Formula & Space group & System & Functional & Remark & Substitution energy [eV] \\
\hline
trigonal Ta2ZrC3 & No. 164 & Zr-site Ti, 1-in-4 replacement & DFT-r2SCAN & - & 0.22 \\
rhombohedral GeBi2Te4 & No. 166 & Bi-site Sn, 1-in-8 replacement & PET-OMat-S (machine-learned potential) & doubtful: it includes the strain energy of another functional's geometry & -0.11 \\
trigonal Pd2TiTe4Se2 & No. 156 & Te-site P (site 1 of 4), 1-in-16 replacement & MACE-MPA-0 (machine-learned potential) & doubtful: it includes the strain energy of another functional's geometry & 0.35 \\
monoclinic Al2YSc3N6 & No. 5 & Al-site Mg (6-fold site), 1-in-6 replacement & MACE-MPA-0+D3(BJ) (machine-learned potential) & - & 0.54 \\
L12 InPt3 & No. 221 & In-site Cd, 1-in-8 replacement & MACE-MPA-0 (machine-learned potential) & - & 0.82 \\
cubic ordered Sn0.125Si0.875 & No. 215 & Si-site Ga (next to 4 Si), 1-in-28 replacement & revTPSS & doubtful: it includes the strain energy of another functional's geometry & 0.36 \\
In3GaSe4 & P3m1 & P substituting for Se (site 2 of 4), 1 in 16 & MACE-MPA-0+D3(BJ) (machine-learned potential) & - & 1.59 \\
tetragonal Al5AuW2 & No. 123 & Au-site Li, 1-in-4 replacement & DFT-PBE & - & -0.46 \\
alpha-rubidium tetrafluoroaluminate & No. 127 & Al-site Zn, 1-in-4 replacement & MACE-MPA-0+D3(BJ) (machine-learned potential) & - & 7.42 \\
tetragonal ordered Si0.5Ge0.25Sn0.25 & No. 115 & Si-site Sb, 1-in-16 replacement & DFT-PBE & doubtful & 0.48 \\
InAlAsBi & R3m & Se substituting for As, 1 in 7 & r²SCAN+SOC & doubtful: it includes the strain energy of another functional's geometry & 0.17 \\
hexagonal MoSeTe & No. 186 & Se-site Sb, (0001)-oriented, in-plane biaxial strain of +1%, 1 of 8 sites doped & SevenNet-l3i5+D3(BJ) (machine-learned potential) & - & 1.20 \\
trigonal Hg2CdTe3 & No. 156 & Te-site As (next to 4 Hg), 1-in-12 replacement & DFT-r2SCAN & - & 1.02 \\
monoclinic Al4Ga3As7 & No. 8 & Ga-site Sn (site 2 of 3), 1-in-9 replacement & PET-OMAD-S (machine-learned potential) & - & 0.73 \\
rhombohedral Mo3WTa3 & No. 160 & Ta-site Nb (site 3 of 3), (0001)-oriented, in-plane biaxial strain of -2.25%, 1 of 12 sites doped & PET-OMAD-S (machine-learned potential) & - & 0.16 \\
trigonal Ge2SiC & No. 156 & Ge-site Sb (next to 1 C), 1-in-18 replacement & LAK & doubtful: it includes the strain energy of another functional's geometry & 1.65 \\